PdPtSi2 (P21/m, #11); MACE-MPA-0 (machine-learned potential); E_f: -0.6 eV atom⁻¹
ZnMgHg2Se2Te2 (Pmm2, #25), 2 + 2 superlattice; DFT (PBE) (remark: doubtful: the gap is so narrow that the bands may be crossed or inverted); computed band gap: 0.0 eV
FePt2Cu (P4/mmm); RPBE (remark: not the ground state); magnetic moment per atom: 1.0 Bohr magnetons per atom
SnSb2Te4, two-dimensional structure, two layers, turned 180°, Te over Sb; rev-vdW-DF2; lattice constant a: 4.341 Å; mean nearest-neighbour distance: 3.076 Å; vertical height h between the lowest and highest atoms: 25.23 Å; center-to-center interlayer distance: 14.07 Å
NbS2, two-dimensional structure, two layers, parallel, S over S; PBE+D3(BJ); electron work function: 6.1 eV
NiCoPd2Si4 (P21/m, #11), 2 + 2 superlattice; optB88-vdW; average volume per atom: 13 A^3/atom
SnTe2, sheet, two layers, parallel, Te over Te; r2SCAN+D3(BJ) (remark: doubtful); average DOS within approximately ±0.2 eV of the Fermi level: 0.369 states/eV per atom
TiZrN2 (C2/m, #12); r2SCAN+rVV10; average DOS within approximately ±0.4 eV of the Fermi level: 0.394 states/eV per atom
Hf2SiGeO8 (I-4); DFT (PBEsol); density: 8.184 g/cc; mean nearest-neighbour distance: 1.786 Å; lattice constant a: 4.779 Å; length of lattice vector c: 10.41 Å; mean nearest-neighbour (NN) distance of hafnium for a coordination number of 8: 2.178 Å
SnSe2, sheet, two layers, turned 180°, Se over Se; HSE06@PBE; EA: 5.2 eV
MoSe2, sheet, two layers, turned 180°, Se over Se; rev-vdW-DF2; lattice constant a: 3.299 Å; mean nearest-neighbour distance: 2.538 Å; vertical height h between the lowest and highest atoms: 10.47 Å; center-to-center interlayer distance: 7.112 Å
Sn2Pb2Se2TeS (P4/mmm, #123), 3 + 3 superlattice; DFT (PBEsol); average volume per atom: 28 A^3/atom